DFT results

When a neutral tellurium monovacancy (site 1 of 2) in TaTe2H in R3m, rhombohedral (28-atom supercell) is calculated with HSE03, the calculated maximum bandgap in the neighbourhood of the Fermi energy is 0.601 eV and the calculated energy gap between occupied and unoccupied states is 0.601 eV. We ran r²SCANh on a silver-for-scandium substitution in thortveitite-type Sc2Ge2O7 (25% Ag doping) and found that its calculated maximum bandgap in the neighbourhood of the Fermi energy is 3.317 eV and its calculated energy gap between occupied and unoccupied states is 1.112 eV. When a zinc-for-chromium substitution in MgCr2Te4 in I41/amd, tetragonal (sublattice concentration 1/8) is calculated with HSE06, the calculated maximum bandgap in the neighbourhood of the Fermi energy is 0.482 eV, the calculated energy gap between occupied and unoccupied states is 0.000 eV, the net spin magnetic moment per cell is 20 μB and the maximum spin magnetic moment on a single atom is 3.325 μB. We ran PBEsol on a gallium-for-thallium substitution in CsHgTlCl6 in P312, trigonal (sublattice concentration 1/6) and found that its calculated maximum bandgap in the neighbourhood of the Fermi energy is 2.072 eV and its calculated energy gap between occupied and unoccupied states is 2.072 eV. We ran PBEsol on an arsenic-for-oxygen substitution (site 1 of 3) in brownmillerite-type Ca2Al2O5 (5% As doping) and found that its calculated maximum bandgap in the neighbourhood of the Fermi energy is 2.449 eV and its calculated energy gap between occupied and unoccupied states is 0.432 eV. When Y substituting for La in LaInO3 in P63/mmc (1 in 6) is calculated with r2SCAN, the calculated maximum bandgap in the neighbourhood of the Fermi energy is 2.680 eV and the calculated energy gap between occupied and unoccupied states is 2.680 eV. We ran PBE0 on In2Ga5Sb7 in P1 and found that its calculated maximum bandgap in the neighbourhood of the Fermi energy is 1.370 eV and its calculated energy gap between occupied and unoccupied states is 1.370 eV. When LiScPdGe in F-43m, cubic is calculated with r²SCAN+rVV10, the calculated maximum bandgap in the neighbourhood of the Fermi energy is 0.716 eV and the calculated energy gap between occupied and unoccupied states is 0.716 eV.